Calculated properties

1. Ruddlesden-Popper Sr3Mn2O7, at 300 K: r2SCAN+U lattice thermal conductivity within one 100 nm grain (a) 7.2 W/(m K), lattice thermal conductivity within one 100 nm grain (b) 7.2 W/(m K), lattice thermal conductivity within one 100 nm grain (c) 2.8 W/(m K)